Crystal & Symmetry & System & Functional & Volume [Å³ per atom] \\
\hline
K$_2$AlInSb$_2$ & No. 8 & - & mBEEF & 34.9 \\
ScPtCo$_2$ & No. 123 & ferromagnetic alignment & TM & 13.8 \\
ZrWS$_4$ & No. 10 & - & rev-vdW-DF2 & 19.5 \\
CaV2O6 & C2/m & - & DFT-r2SCAN & 14.2 \\